MoAs2 (#12) | r2SCAN | mean net atomic charge of Mo from Bader analysis: 0.76 e | mean net atomic charge of As from Bader analysis: -0.38 e
Pr3NdZr4O14 (#166) | r2SCAN | mean net atomic charge of Pr from Bader analysis: 2.25 e | mean net atomic charge of Nd from Bader analysis: 2.24 e | mean net atomic charge of Zr from Bader analysis: 2.69 e | mean net atomic charge of O from Bader analysis: -1.41 e
TlAg2AsCl6 (R3) | r²SCAN+rVV10 | mean net atomic charge of Tl from Bader analysis: 0.77 e | mean net atomic charge of Ag from Bader analysis: 0.62 e | mean net atomic charge of As from Bader analysis: 1.36 e | mean net atomic charge of Cl from Bader analysis: -0.56 e
CaCo2(P2O7)2 (P1) | r²SCAN+U | mean net atomic charge of Ca from Bader analysis: 1.67 e | mean net atomic charge of Co from Bader analysis: 1.87 e | mean net atomic charge of P from Bader analysis: 3.89 e | mean net atomic charge of O from Bader analysis: -1.50 e